We ran r²SCAN+rVV10 on copper tantalum telluride (space group P-43m) and found that its density is 7.12 g/cm³, its energy above competing phases is -70 meV/atom and its cohesive energy is 4.14 eV/atom.
When Zr2SnN (space group P63/mmc) is calculated with r²SCAN+rVV10, the magnetic moment is 0.00 μB/atom.